First-principles data

Crystal & Symmetry & System & Method & Remark & Result \\
\hline
tetragonal BaTiO3(001) film (space group P4mm) between two short-circuited SrO-terminated SrRuO3(001) electrodes & - & ferroelectric thickness 17 cation layers, TiO2 terminal planes, -2% strain along both in-plane axes, cubic perovskite SrRuO3 contacts strained to match the film, abrupt interfaces, one domain, first layer next to the electrode that P points away from & r2SCAN+rVV10 & not checked against measurements & local density of states at the Fermi energy in cation plane 1 0.010 per eV per cation; local density of states at the Fermi energy in cation plane 2 0.00092 per eV per cation; local density of states at the Fermi energy in cation plane 3 8.2e-05 per eV per cation; local density of states at the Fermi energy in cation plane 4 5.7e-06 per eV per cation; local density of states at the Fermi energy in cation plane 5 1.9e-06 per eV per cation; local density of states at the Fermi energy in cation plane 6 8e-08 per eV per cation \\
a-InGaZnO4 with OH coverage of 6.9 nm⁻² & - & F atom (no bond to the surface; accepting an H bond from O) of reacted NF3 (split into FNO (with O from the slab, with no bond to the surface), F (on Ga and Zn) and F (on Ga)), adsorbate coverage of 0.86 per nm² & HSE06 ΔSCF on r2SCAN+rVV10 geometries & not checked against measurements; one small patch, and a learned potential made the glass; the surface is metastable, as it has a lower form; other products may be lower; less sure, as electrons probably drifted into a level that the hole pulls down & F 1s binding energy shift relative to F bonded to N in gas-phase NF3 -5.75 eV \\
InP (001) (2x4 mixed-dimer reconstruction, otherwise clean) & - & reaction C2H5* + H* → C2H6(g) (recombinative desorption) at the two atoms of one dimer (In-C2H5 and P-H), 2.77 nm² surface cell & rev-vdW-DF2//r2SCAN+rVV10 & r2SCAN+rVV10 missed its lab check on barriers; a higher saddle may lie on the way; the surface rearranged as it relaxed & forward reaction barrier, Ea,fwd 1.47 eV; ΔE‡_rev (adsorbed products) 1.81 eV \\
hafnium zirconate & Pc & H interstitial, polar orthorhombic phase, Hf and Zr in alternate (001) planes, charge -1, atom: Zr with 1 H at 1.95 Å and 7 O at 2.07 to 2.29 Å, 1.9 Å from the defect & HSE06 ΔSCF on r2SCAN geometries & such values missed their lab check, which had only other elements & binding-energy shift of the Zr 3d photoemission peak from its position in the defect-free material -0.61 eV \\
a-InGaZnO (In:Ga:Zn = 2:1:3) & - & Zn atom (neighbours O at 1.86, 1.86 and 1.98 Å; nearest metal Zn at 3.01 Å; 2.18 Å from the defect) at an O vacancy (charge +1; the missing O was bonded to 2 In, 1 Ga and 1 Zn; nearest metals In at 1.9 Å, Zn at 2.2 Å, Ga at 2.3 Å, In at 2.8 Å and Zn at 3.7 Å) & HSE06 on r2SCAN geometries & not checked against measurements; a learned potential made the glass; the isotropic part lacks core polarization; this form is never the stable one in HSE06 & isotropic HFCC of ⁶⁷Zn 7.4 MHz; ⁶⁷Zn hyperfine tensor eigenvalue closest to zero 2.3 MHz; intermediate-magnitude principal value of the ⁶⁷Zn hyperfine tensor 4.7 MHz; zinc-67 principal hyperfine parameter A of largest magnitude 15.2 MHz \\
the gas-phase dissociative electron attachment e⁻ + n-Si4H10 → SiH3SiH2SiH2SiH2⁻ + H & - & parent molecule: tetrasilane & ωB97M-V//ωB97X-D3(BJ) & not checked against measurements & minimum energy thermochemically required for the reaction at 0 K 1.61 eV \\
a-InGaZnO (In:Ga:Zn = 2:1:2) & - & O atom (bonded to 3 In and 1 Zn; to 2 In and 1 Zn without the defect; 3.89 Å from the defect) at an O vacancy holding one H (charge +1; as H on metal; the missing O was bonded to 1 In and 2 Ga; nearest metals Ga at 2.1 Å, Ga at 2.4 Å, In at 2.7 Å, Zn at 3.2 Å and Zn at 3.2 Å) & DFT (r2SCAN) & not checked against measurements; a learned potential made the glass; without the cell's charged background, about 0.2 eV higher per unit of positive charge; with the core hole its sign may differ & O 1s XPS binding energy shift (initial-state approximation) referenced to the mean of all O sites in the defect-free film -0.14 eV; initial-state O 1s core-level binding energy shift relative to the same atom in the defect-free structure 0.46 eV \\
ring opening of adsorbed cyclo[CCHCHCHCH] to adsorbed CHCHCHCCH on the Si-terminated (011) surface of IrSi (lattice parameters b < a < c) & - & - & harmonic transition-state theory on optB88-vdW//rev-vdW-DF2 & the same calculation in rev-vdW-DF2 missed its lab check on barriers; the barrier may be too low, as DFT didn't follow the whole path & lg(k_fwd/s⁻¹) at 200 °C 2.5; lg(k_fwd/s⁻¹) at 300 °C 4.3; lg(k_fwd/s⁻¹) at 400 °C 5.6; common logarithm of the rate constant of the back reaction in s⁻¹ at 300 °C 5.7 \\
CH3C(O)OOH + SiH(OH)(GeH3)2 reaction yielding CH3COOH + Si(OH)2(GeH3)2 in water & - & undissociated solutes at 1 mol L⁻¹ in pure water, no explicit solvent molecules & LC-ωPBE-D3(BJ)/SMD//B3LYP-D4 & checked against only a few measurements & Gibbs free energy of reaction at 25 °C -438.2 kJ mol⁻¹ \\
gaseous WOBr4 & - & name: tetrabromooxotungsten & ωB97M-V without VV10//ωB97X-D3(BJ) & not checked against measurements & rotationally averaged electronic polarisability in the static limit 20.6 Å^3 \\
isolated Li⁰–Ti⁰ atom pair & - & lowest-energy electronic solution found & scalar-relativistic r2SCAN & - & energy gap between the two lowest electronic configurations found at 0.07 Å 0.98 eV; energy gap between the two lowest electronic configurations found at 0.125 Å 0.49 eV; energy gap between the two lowest electronic configurations found at 0.15 Å 0.29 eV; energy gap between the two lowest electronic configurations found at 0.5 Å 0.66 eV; energy gap between the two lowest electronic configurations found at 0.6 Å 0.48 eV; energy gap between the two lowest electronic configurations found at 0.7 Å 0.83 eV \\
chlorinated monoclinic HfO2 (-111) slab, with terminal Cl at 2.3 per nm² and bridging Cl at 6.9 per nm² & - & etch step *HfCl2 + *O + HF(g) + HF(g) → *HfCl2-F + *O-H + HF(g) (HF splitting its H-F bond over HfCl2 and O, with a second HF as the proton's relay), at a site where one Hf atom starts bonded to O at 1.98, O at 2.03, O at 2.06, O at 2.17, O at 2.31, Cl at 2.42, Cl at 2.73 Å, 1.31 nm² cell & r2SCAN+rVV10 & includes the strain of a crowded layer & interatomic Hf-F distance in the activated complex (bond made by the reaction) 2.41 Å; interatomic F-H distance in the activated complex (bond made by the reaction) 1.16 Å; interatomic O-H distance in the activated complex (bond made by the reaction) 1.28 Å; F–H distance at the saddle point, shorter of two bonds broken by the reaction 1.11 Å; F-H distance at the transition state, a bond that the reaction breaks, longer of two 1.14 Å; minimum possible magnitude of the TS imaginary frequency 831 cm^-1 \\
aqueous reaction of the HF2⁻ ion with Ge(OH)3-NHGe(OH)3 (a model cluster for the oxidised surface of germanium nitride) that breaks the Ge–N bond & - & microsolvated by 3 extra waters, 1 mol/L etchant, associative route, not the most favorable path found & ωB97M-V/C-PCM//B3LYP-D4 & this method missed its lab check & Gibbs energy of activation at 25 °C taken as the largest increase from the reactants or any preceding minimum 34.2 kJ mol⁻¹ \\
Si3N4(0001) (β phase) covered by NH2 at 6.0 per nm² and NH at 6.0 per nm² & - & etch step (*N)SiF3 + NH3(g) → *NH + SiF3(NH2)(g) (NH3 breaking the last Si-N back bond; once the site has reacted with 2 HF), 1.50 nm² surface cell & rev-vdW-DF2//r2SCAN+rVV10 & not checked against measurements; the by-product is still bonded & reaction energy before product desorption, relative to the separated reactants -0.27 eV; ΔE_des of the gaseous product 0.37 eV \\
clean C54-TiSi2(001) with adsorbed H2 & - & associative (non-dissociative) adsorption at 0.64 nm⁻² & rev-vdW-DF2 & not checked against measurements; the thin slab distorts; the surface is metastable, as it has a lower form & adsorption energy, negative when adsorption is favourable -0.39 eV \\
reaction Zr(MeCp)* → Zr(cyclo[C(CH2)CHCHCHCH])* + H* on Si-terminated ZrSi2(021) (axes c < a < b) & - & - & rev-vdW-DF2 & the barrier may be too low, as DFT didn't follow the whole path & dTS(C-H), breaking bond 1.86 Å; transition-state imaginary-mode wavenumber with immobile slab atoms, sign dropped 459 cm^-1; net Bader charge of the adsorbate at the transition state 0.73 e; ZPE correction to the forward barrier -0.19 eV \\